With r²SCAN0, we obtain for Al2B6N5P3 (space group P3m1) (under uniaxial strain of -1% in the [1-100] direction) a computed band gap Eg of 1.64 eV. With SevenNet-0 (machine-learned potential), we obtain for CaH2 (space group Fm-3m) (started as Pa-3) an E − E_rutile of -133.3 meV per atom. Calculations on Mg2Cd3S4Se (space group Imm2) with PET-OMAD-S (machine-learned potential) yield an average volume per atom of 24.5 A^3/atom. With DD-r²SCANH+SOC, we obtain for BeZnSeTe (space group Pmm2) (under biaxial strain of -1% in the (010) plane) a computed band gap Eg of 2.46 eV. With r2SCAN, we obtain for Hg3Zn2Te5 (space group R-3m) (remark: doubtful: it includes the strain energy of another functional's geometry) a heat of formation of -0.10 eV atom⁻¹. With SCAN0, we obtain for LiCaBi (space group P63/mmc) (remark: doubtful: the step to a band edge, which was taken from another method's bands, may not hold here) a computed band gap Eg of 1.17 eV. With r2SCAN, we obtain for MgLa4Ag2Zn (space group R-3m) a heat of formation of -0.22 eV atom⁻¹. With r2SCAN, we obtain for Ti5TaSb2 (space group P-4m2) (under uniaxial strain of -2% in the [001] direction) an average volume per atom of 17.6 A^3/atom. With G0W0+BSE, we obtain for MoH3F3 (space group R3m) a binding energy of the lowest Q = 0 exciton of 2.309 eV, a lowest bright exciton energy of 3.192 eV and a RI at 589 nm (incl. excitons) of 2.067. Calculations on Pb4SSe2Te (space group I-4m2) with LDA yield a computed Eg^dir of 0.178 eV. Calculations on Hf2O3 (space group C2/m) (+1.5% uniaxial strain along [010]) with r2SCAN yield a computed band gap Eg of 0.00 eV. With r2SCAN, we obtain for Al5P2AsSb2 (space group Imm2) (under 1.5 GPa pressure) a computed Eg^dir of 1.204 eV.